| Compound | System | Method | Remark | Result |
|---|---|---|---|---|
| Si(100)-(2×1) with one Si–OH and one Si–H per dimer and all Si–OH sites along the same edge of the row | reaction O-H* + SiMe3(NMe2) → O-SiMe3* + HNMe2 (SiMe3(NMe2) = (dimethylamino)trimethylsilane), 1.18 nm² supercell, gas pressure 10 Pa | transition-state theory on rev-vdW-DF2//r²SCAN+rVV10 | this method missed its lab check on sticking probabilities | kB T² d ln k/dT for the reaction from the adsorbed state at 250 °C 0.63 eV; log10 of the rate constant from the adsorbed state in s⁻¹ at 250 °C 5.3; log kb (base 10, backward reaction, s⁻¹) at 250 °C 0.1; log10 of the reaction probability at 250 °C -5.6 |
| amorphous HfO2 with 6.7 OH per nm² | reaction HfCl4 → HfCl3* + Cl* at a full inhibitor layer of iodoethane (bound by EtI → C2H5* + I*; 1.7 per nm²), less one molecule per cell,, 1.19 nm² cell, gas at 10 Pa | transition-state theory on optB88-vdW//r²SCAN+rVV10 | not checked against measurements; one patch of a glass that a learned potential made; with estimated vibrations | log10 of the rate constant from the adsorbed state in s⁻¹ at 250 °C 0.1 |
| a single Sb adatom on Ru(0001) | - | RPBE | the same calculation in r2SCAN+rVV10 missed its lab check on barriers | adatom migration barrier for hopping in the most favorable direction 0.147 eV |
| β-Si3N4(0001) surface with OH and NH densities of 6.0 and 6.0 nm⁻², respectively | reaction O-H* + Ru(PhEt)(Et-chd) → O-Ru(Et-chd)(PhEt·H)* (Ru(PhEt)(Et-chd) = (1-ethyl-1,4-cyclohexadiene)(ethylbenzene)ruthenium), 1.50 nm² surface unit cell | r²SCAN+rVV10 | the slab has a lower form | dTS(H–C) of the bond formed in the reaction 1.21 Å; dTS(Ru–O) of the bond formed in the reaction 3.46 Å; dTS(O–H) of the bond cleaved in the reaction 1.77 Å; lower limit of the transition-state imaginary frequency 139 cm^-1 |
| asymmetric 33.6° grain boundary (-2 -13 5)/(-3 -3 2) (Σ33) in bcc Ta | - | LAK + Landauer transport | the same calculation in r2SCAN missed its lab check; a lower structure may exist; a form of nearly equal energy has another resistance | Sharvin-corrected specific resistance 1.58 fΩ m²; mean electron reflectance with the (-2 -13 5) grain as the incident side 72.6 %; mean electron reflectance with the (-3 -3 2) grain as the incident side 72.0 %; Landauer G/A 0.4575 ×10¹⁵ S/m² |
| substrate-free ultrathin film of anatase-type TiO2 (parent space group I41/amd, (001) orientation, 6 cation layers) | 2×2 surface unit cell, area 57 Å², H2O adsorbed on both sides, 1 on each | r²SCAN+rVV10 | not checked against measurements; sensitive to the arrangement of H; the k-mesh can miss a band edge | bulk-referenced electron affinity (average of the two surfaces) 4.54 eV |
| AlH3 adsorbed on Al/Sc-terminated Al3Sc(111) | - | rev-vdW-DF2 | some starts fell apart, so it may be short-lived | ΔE_ZPE,ads 0.05 eV; net adsorbate charge (Bader partitioning of the electron density) -0.93 e; ΔΦ upon adsorption (1 adsorbate per 1.16 nm²) 0.04 eV; harmonic ν_max of the adsorbate 1897 cm^-1 |
| corundum (aluminium oxide) | hafnium substituting for aluminum (Hf_Al), +1 charge state, 1 × 10²⁰ defects per cm³, excluding phonon scattering by free carriers | HSE06 (partly with r²SCAN force constants) + T-matrix and Boltzmann transport | the same calculation in r2SCAN missed its lab check on dopants that give free carriers; the defect's scattering is probably a little low | average phonon-defect relaxation rate 1/τ at 2 THz, force-constant change only 0.31 ns⁻¹; average phonon-defect relaxation rate 1/τ at 3 THz, force-constant change only 1.7 ns⁻¹; average phonon-defect relaxation rate 1/τ at 4 THz, force-constant change only 6.4 ns⁻¹; average phonon-defect relaxation rate 1/τ at 6 THz, force-constant change only 74 ns⁻¹; average phonon-defect relaxation rate 1/τ at 8 THz, force-constant change only 110 ns⁻¹; average phonon-defect relaxation rate 1/τ at 12 THz, force-constant change only 120 ns⁻¹ |
| bare RuAl (110) substrate | surface Al atom (bonded to 6 Ru and 3 Al, and to O of the adsorbate; 0.1 Å above the adsorbate-free surface's top heavy atom) beside intact adsorbed EtCOOH, θ = 1.00 nm⁻² | PBEsol ΔSCF on r²SCAN+rVV10 geometries | its lab check passed, but had no case like this | EB(Al 2p3/2) − EB(substrate Al 2p3/2) 0.65 eV |
| a-InGaZnO4 | H atom (neighbours Zn at 1.72 Å (which has 4 O), In at 2.13 Å (6 O); nearest O at 2.17 and 2.52 Å) with the most spin in its sphere at interstitial H (charge 0; as H on metal; nearest metals Zn at 1.7 Å, In at 2.1 Å, In at 2.7 Å, In at 3.1 Å and Ga at 3.3 Å) | HSE06 on r²SCAN geometries | a learned potential made the glass; the structure isn't a minimum in HSE06; this form is never the stable one in HSE06 | isotropic hyperfine constant A_iso of ¹H 855 MHz; A_min(¹H) (hyperfine principal value of smallest magnitude) 854 MHz; principal hyperfine parameter Aii of ¹H (second largest in magnitude) 854 MHz; ¹H hyperfine interaction along the principal axis of strongest coupling 857 MHz |
| single Al adatom on α-cristobalite SiO2(101) with 4.9 single silanols per nm² | unreacted adsorbed state | HSE06+D3(BJ)//r²SCAN+rVV10 | the same calculation in r2SCAN+rVV10 missed its lab check | E_bind vs. free atom (> 0 if bound) 0.83 eV |
| P21/c-phase HfO2 with 12.5% of cation sites Y, 6.25% of cation sites Ce and 3.12% of O sites vacant to compensate charge | no applied stress, one SQS realization with cell contents Hf26Y4Ce2O62 | HSE06 on r²SCAN+rVV10 geometries | not checked against measurements | theoretical band gap Eg (counting any defect levels) 3.7 eV |
| gas-phase ion-pair formation e⁻ + NiCpF → NiF⁻ + Cp⁺ + e⁻ | - | r²SCAN-D4//ωB97X-D3(BJ) | not checked against measurements; a ground state's spin is unsure | reaction threshold energy from thermochemistry at 0 K 10.46 eV |
| Ru at the symmetric Σ7 [-111] tilt grain boundary on the (321) plane in bcc Mo | one segregated atom for every 0.93 nm² of boundary | DFT-r2SCAN | not checked against measurements | free surface segregation energy E_seg (bulk Mo substitutional reference, most stable site on either fracture surface, exothermic negative) -0.88 eV |
| polar Pca2₁ phase of HfO2 with 6.25 cat.% Si | +1% biaxial strain relative to the polar phase's (111) plane, lowest-energy orientation for this phase, one Hf30Si2O64 SQS cell | r²SCAN+rVV10 | - | unit-cell volume per cation site 33.29 Å3; half the trace of the in-plane stress tensor (tensile positive) 2.4 GPa |
| ZB Ga0.75Sc0.25N containing 4.17% lutetium (cation basis) | no applied stress, one SQS realization with cell contents Ga34Sc12Lu2N48 | DFT (LDA) | not checked against measurements | ΔE vs. wurtzite (B4) 56.5 meV per formula unit |